First-principles data

Formula; Case; Functional; Remark; Ti 2p3/2 core-level binding energy (CLBE, Fermi-level reference, aligned to one measured peak) [eV]
clean TiN(100) slab; "surface Ti atom (bonded to 5 N, and to Si of the adsorbate; level with the adsorbate-free surface's top heavy atom) beside intact adsorbed SiH3, adsorbate coverage of 0.86 per nm²"; RPBE ΔSCF on r²SCAN+rVV10 geometries; "its lab check passed, but had no case like this; its calibration, in a metal, may not carry over"; 454.82